First-principles data

Crystal & Space group & System & Method & Volume [Å³ per atom] \\
\hline
HgCdSTe & R3m & -2% biaxial strain in the (0001) plane & PET-OMat-S (machine-learned potential) & 30.8 \\
Cd$_2$MgS$_3$ & Cc & - & GGA-PBEsol & 24.0 \\